{"formula": "gaseous Zn(allyl)2", "case": "name: bis(allyl)zinc", "xc": "G0W0@ωB97X-D3(BJ)//ωB97X-D3(BJ)", "binding energy of occupied level 1, counted from the highest, with levels of like energy grouped [eV]": 8.2}
{"formula": "gaseous NbO(OH)(OiPr)2", "case": "name: hydroxodiisopropoxooxoniobium", "xc": "G0W0@ωB97X-D3(BJ)//ωB97X-D3(BJ)", "remark": "not checked against measurements", "binding energy of occupied level 1, counted from the highest, with levels of like energy grouped [eV]": 10.3, "binding energy of occupied level 2, counted from the highest, with levels of like energy grouped [eV]": 10.6, "binding energy of occupied level 3, counted from the highest, with levels of like energy grouped [eV]": 11.0, "binding energy of occupied level 4, counted from the highest, with levels of like energy grouped [eV]": 11.6, "binding energy of occupied level 5, counted from the highest, with levels of like energy grouped [eV]": 12.2, "binding energy of occupied level 6, counted from the highest, with levels of like energy grouped [eV]": 12.5}
{"formula": "gaseous WO2I2", "case": "name: diiododioxotungsten", "xc": "G0W0@ωB97X-D3(BJ)//ωB97X-D3(BJ)", "remark": "not checked against measurements", "binding energy of occupied level 1, counted from the highest, with levels of like energy grouped [eV]": 10.4, "binding energy of occupied level 2, counted from the highest, with levels of like energy grouped [eV]": 10.5, "binding energy of occupied level 3, counted from the highest, with levels of like energy grouped [eV]": 10.8, "binding energy of occupied level 4, counted from the highest, with levels of like energy grouped [eV]": 11.2, "binding energy of occupied level 5, counted from the highest, with levels of like energy grouped [eV]": 11.9, "binding energy of occupied level 6, counted from the highest, with levels of like energy grouped [eV]": 11.9}
{"formula": "gaseous ZrH2Cl", "case": "name: chlorodihydridozirconium", "xc": "G0W0@ωB97X-D3(BJ)//ωB97X-D3(BJ)", "remark": "not checked against measurements; a structure keeps a stray imaginary mode", "binding energy of occupied level 1, counted from the highest, with levels of like energy grouped [eV]": 7.9, "binding energy of occupied level 2, counted from the highest, with levels of like energy grouped [eV]": 10.6, "binding energy of occupied level 3, counted from the highest, with levels of like energy grouped [eV]": 11.3, "binding energy of occupied level 4, counted from the highest, with levels of like energy grouped [eV]": 12.3, "binding energy of occupied level 5, counted from the highest, with levels of like energy grouped [eV]": 13.1, "binding energy of occupied level 6, counted from the highest, with levels of like energy grouped [eV]": 24.5}